First-principles data

formula & symmetry & case & theory & remark & result \\
\hline
ordered Hf₀.₅Zr₀.₅O₂ & Pc & titanium-for-hafnium substitution (Ti_Hf), total spin moment of 2 μB in the +2 charge state and 1 μB in the +1 charge state & r²SCAN + one-dimensional multiphonon theory with HSE06 coupling & the same atoms are lower as another defect; one charge would lose its carrier to a band; the host also self-traps holes; from an extrapolated curve; such values missed their lab check badly, and real capture can be far faster & σ_p (direct multiphonon, 300 K, q = +1) 2.2e-22 cm² \\
4H-SiC & - & complex formed by the silicon vacancy and an aluminum-for-silicon substitution (V_Si–Al_Si), Si(h) and Si(k) sites, total magnetization 3 μ_B (q = -2) and 2 μ_B (q = -3) & r²SCAN + one-dimensional multiphonon theory with HSE06 coupling & the spin is unsure; the pair isn't bound at some charges; such values missed their lab check badly, and real capture can be far faster & direct nonradiative multiphonon electron capture cross section at T = 300 K, initial charge state -2 3.2e-20 cm² \\